## monoclinic KSrAu2Al2 (Cm)
PET-OMat-S (machine-learned potential) results
lowest optical phonon at the zone centre (negative if imaginary): 46.15 cm⁻¹

## CsS2O6 (Fd-3m)
PBE results
lowest optical phonon at the zone centre (negative if imaginary): -516.2 cm⁻¹

## orthorhombic ordered Hf0.25Zr0.5Ti0.25Si2 (Amm2)
MACE-MPA-0 (machine-learned potential) results
lowest optical phonon at the zone centre (negative if imaginary): 119.9 cm⁻¹

## ZrFeH2 (Cmmm)
MACE-MPA-0 (machine-learned potential) results
lowest optical phonon at the zone centre (negative if imaginary): -224.8 cm⁻¹

## rhombohedral CsBe2BO3F2 (R32)
PBE results
lowest optical phonon at the zone centre (negative if imaginary): 66.42 cm⁻¹
mean electronic relative permittivity: 2.274
long-wavelength refractive index (mean over directions): 1.508
birefringence (extraordinary less ordinary index): -0.067
experimental value: size of the birefringence 0.0614 (single crystal, at 546 nm)

## monoclinic In2Ga3AlP6 (Cm)
GFN1-xTB (tight binding) results
lowest optical phonon at the zone centre (negative if imaginary): 47.64 cm⁻¹

## cubic sodium hydride (Fm-3m), -2.4% uniaxial strain parallel to [001]
PBEsol results
lowest optical phonon at the zone centre (negative if imaginary): 500.5 cm⁻¹
mean electronic relative permittivity: 3.246
long-wavelength refractive index (mean over directions): 1.802
birefringence (extraordinary less ordinary index): -0.018
experimental value: unstrained NaH (B1, Fm-3m): refractive index 1.47 (at 589 nm)

## monoclinic ordered InAl0.5Ga0.5O3 (Cm)
MACE-MPA-0 (machine-learned potential) results
lowest optical phonon at the zone centre (negative if imaginary): 71.53 cm⁻¹